Calculated properties

Formula, Symmetry, Method, Calculated band gap [eV]
Ba6N2AsP, Fm-3m, HSEsol, 0.67